Computed values

amorphous HfO2 with 6.7 OH per nm², trimethylgallium adsorbed on a full inhibitor layer of butanethiol (bound by BuSH + OH* → C4H9S* + H2O; 3.3 per nm²), 1.19 nm² cell, gas at 10 Pa
functional: transition-state theory on r²SCAN+rVV10
remark: not checked against measurements; one patch of a glass that a learned potential made; with estimated vibrations
log₁₀ of the equilibrium fractional surface coverage of the undissociated molecule at 250 °C, reactions excluded: -6.4

a-SiO2 with a surface OH coverage of 4.1 per nm², (cyclopentadienyl)tris(dimethylamido)hafnium adsorbed on a full inhibitor layer of (dimethylamino)dimethyl(octyl)silane (bound by SiMe2(nOct)(NMe2) + H* → SiC10H23* + C2H7N; 2.8 per nm²), less one molecule per cell,, 1.45 nm² cell, gas at 10 Pa
functional: transition-state theory on rev-vdW-DF2//r²SCAN+rVV10
remark: not checked against measurements; a better pose may have been missed; one patch of a glass that a learned potential made; the reference layer relaxed to a lower form; the slab has a lower form; with estimated vibrations
log₁₀ of the equilibrium fractional surface coverage of the undissociated molecule at 250 °C, reactions excluded: -8.7

bare W(110), ZrCl4 adsorbed on a full inhibitor layer of butanethiol (bound by BuSH → C4H9S* + ½ H2; 6.1 per nm²), less one molecule per cell,, 1.48 nm² cell, gas at 10 Pa
functional: transition-state theory on r²SCAN+rVV10
remark: not checked against measurements; it binds more strongly between the inhibitors; rates may be too high at low temperature; the reference layer relaxed to a lower form; with estimated vibrations
log₁₀ of the equilibrium fractional surface coverage of the undissociated molecule at 250 °C, reactions excluded: -8.3

bare Cu(111) surface, dimethylbis(methylcyclopentadienyl)hafnium adsorbed, 1.48 nm² cell, gas at 10 Pa
functional: transition-state theory on optB88-vdW//r²SCAN+rVV10
remark: not checked against measurements
log₁₀ of the equilibrium fractional surface coverage of the undissociated molecule at 250 °C, reactions excluded: -3.6

distorted cubic TaN(100), bare, MoO2Cl2 adsorbed on a full inhibitor layer of aniline (bound by aniline → C6H6N* + ½ H2; 3.9 per nm²), 1.54 nm² cell, gas at 10 Pa
functional: transition-state theory on optB88-vdW//r²SCAN+rVV10
remark: not checked against measurements; its electronic state is in doubt; the adsorbed precursor is ionized, so this holds only at about one per cell; the ideal slab's distortion is peculiar to this cell; with estimated vibrations
log₁₀ of the equilibrium fractional surface coverage of the undissociated molecule at 400 °C, reactions excluded: -2.9

bare Ru(0001) surface, TiBr4 adsorbed on a full inhibitor layer of butanethiol (bound by BuSH → C4H9S* + ½ H2; 5.7 per nm²), less one molecule per cell,, 1.57 nm² cell, gas at 10 Pa
functional: transition-state theory on rev-vdW-DF2//r²SCAN+rVV10
remark: not checked against measurements; it binds more strongly between the inhibitors; the adsorbed precursor is ionized, so this holds only at about one per cell; with estimated vibrations
log₁₀ of the equilibrium fractional surface coverage of the undissociated molecule at 400 °C, reactions excluded: -7.6

a-Al2O3 with a surface OH coverage of 7.2 per nm², trimethylindium adsorbed on a full inhibitor layer of (dimethylamino)trimethylsilane (bound by SiMe3(NMe2) + H* → SiC3H9* + C2H7N; 2.7 per nm²), less one molecule per cell,, 1.11 nm² cell, gas at 10 Pa
functional: transition-state theory on r²SCAN+rVV10
remark: not checked against measurements; one patch of a glass that a learned potential made; the slab has a lower form; with estimated vibrations
log₁₀ of the equilibrium fractional surface coverage of the undissociated molecule at 250 °C, reactions excluded: -3.2

amorphous Si3N4 with 4.3 NH2 and 4.3 NH per nm², HfCl4 adsorbed on a full inhibitor layer of octylphosphonic acid (bound by OctPO3H2 + NH2* → PC8H18O3* + NH3; 4.3 per nm²), 1.16 nm² cell, gas at 10 Pa
functional: transition-state theory on rev-vdW-DF2//r²SCAN+rVV10
remark: not checked against measurements; one patch of a glass that a learned potential made; the slab has a lower form; with estimated vibrations
log₁₀ of the equilibrium fractional surface coverage of the undissociated molecule at 250 °C, reactions excluded: -10.4

Si0.5Ge0.5(100)-(2×1):Cl (1 Cl per dimer atom), SiCl4 adsorbed, 1.22 nm² cell, gas at 10 Pa
functional: transition-state theory on ωB97M-V//r²SCAN+rVV10
remark: not checked against measurements; one random arrangement of the alloy
log₁₀ of the equilibrium fractional surface coverage of the undissociated molecule at 250 °C, reactions excluded: -9.3

a-InGaZnO4 with a surface OH coverage of 6.9 per nm², tetrakis(ethylmethylamido)hafnium adsorbed, 2.33 nm² cell, gas at 10 Pa
functional: transition-state theory on HSE06-D3(BJ)//r²SCAN+rVV10
remark: not checked against measurements; includes a rearrangement of the surface; one patch of a glass that a learned potential made; the adsorbed molecule has a nearly broken bond; the slab has a lower form
log₁₀ of the equilibrium fractional surface coverage of the undissociated molecule at 250 °C, reactions excluded: 0.0

hydroxylated monoclinic ZrO2(-111), with 4.5 bridging OH per nm², carrying the product of Ru(acac)2(CO)2 → Ru(acac)(CO)2* + acac*, H2 adsorbed, 1.33 nm² cell, gas at 10 Pa
functional: transition-state theory on r²SCAN+rVV10
remark: not checked against measurements; the precursor's own reaction is doubtful
log₁₀ of the equilibrium fractional surface coverage of the undissociated molecule at 250 °C, reactions excluded: -7.6

clean TiN(100) surface, dicobalt hexacarbonyl tert-butylacetylene adsorbed on a full inhibitor layer of aniline (bound by aniline → C6H6N* + ½ H2; 4.5 per nm²), less one molecule per cell,, 1.78 nm² cell, gas at 10 Pa
functional: transition-state theory on r²SCAN+rVV10
remark: not checked against measurements; with estimated vibrations
log₁₀ of the equilibrium fractional surface coverage of the undissociated molecule at 250 °C, reactions excluded: -7.6

amorphous WO3 with 4.1 OH per nm² (a model of tungsten's native oxide), MoCl5 adsorbed on a full inhibitor layer of 3-hexyne (bound by hexyne + H* → C6H11*; 2.7 per nm²), less one molecule per cell,, 1.46 nm² cell, gas at 10 Pa
functional: transition-state theory on optB88-vdW//r²SCAN+rVV10
remark: not checked against measurements; one patch of a glass that a learned potential made; with estimated vibrations
log₁₀ of the equilibrium fractional surface coverage of the undissociated molecule at 400 °C, reactions excluded: -6.8

hydroxylated (0001) surface of hexagonal La2O3 with 10.0 OH groups per nm², (cyclopentadienyl)tris(dimethylamido)hafnium adsorbed, 1.20 nm² cell, gas at 10 Pa
functional: transition-state theory on r²SCAN+rVV10
remark: not checked against measurements; includes a rearrangement of the surface; the slab has a lower form; the surface has many forms, and lower ones may exist
log₁₀ of the equilibrium fractional surface coverage of the undissociated molecule at 250 °C, reactions excluded: -6.3

bare Pt(111) surface, tricarbonyl(trimethylenemethane)ruthenium adsorbed on a full inhibitor layer of butanal (bound by butanal → C4H7O* + ½ H2; 5.4 per nm²), 1.67 nm² cell, gas at 10 Pa
functional: transition-state theory on r²SCAN+rVV10
remark: not checked against measurements; the reference layer relaxed to a lower form; with estimated vibrations
log₁₀ of the equilibrium fractional surface coverage of the undissociated molecule at 250 °C, reactions excluded: -10.7

bare Co(0001) surface, dicobalt hexacarbonyl tert-butylacetylene adsorbed, 1.47 nm² cell, gas at 10 Pa
functional: transition-state theory on r²SCAN+rVV10
log₁₀ of the equilibrium fractional surface coverage of the undissociated molecule at 250 °C, reactions excluded: 0.0

dimerized Si(100)-(2×1) slab bearing one OH per dimer along one side of the row and one H per dimer along the other, tetrakis(dimethylamido)hafnium adsorbed on a full inhibitor layer of (dimethylamino)trimethylsilane (bound by SiMe3(NMe2) + H* → SiC3H9* + C2H7N; 3.4 per nm²), 1.18 nm² cell, gas at 10 Pa
functional: transition-state theory on r²SCAN+rVV10
remark: not checked against measurements; with estimated vibrations
log₁₀ of the equilibrium fractional surface coverage of the undissociated molecule at 250 °C, reactions excluded: -10.5